r²SCAN on HSE06 geometries predicts that Ga on Mg's site next to Na on Mg's site in MgO [Fm-3m] (charge -1, spin 1/2, about C2v symmetry, nucleus: Mg with 6 O at 2.03 to 2.12 Å, 4.31 Å from the atom with the most spin, mean of 2 alike) (remark: this charge is never the stable one) has an e²qQ/h for ²⁵Mg of -4.22 MHz and a N↑ − N↓ in the atom's Voronoi cell of 0.009 electrons.